Calculated properties

Within r2SCAN, Al₂PdLa (Cmcm) is found to have a worst-axis resistivity scaling figure of merit ρ0 × λ of 24.7 ×10⁻¹⁶ Ω m².

Al₇Cu₅Np (Imm2) was studied in r2SCAN, where its worst-axis resistivity scaling figure of merit ρ0 × λ equals 28.5 ×10⁻¹⁶ Ω m².

Within r2SCAN, Ca3Ga2Al3 (P63/mmc) is found to have a worst-axis resistivity scaling figure of merit ρ0 × λ of 25.1 ×10⁻¹⁶ Ω m².

Ni₇La₂P₄ (Pmn2₁) was studied in r2SCAN, where its worst-axis resistivity scaling figure of merit ρ0 × λ equals 55.1 ×10⁻¹⁶ Ω m².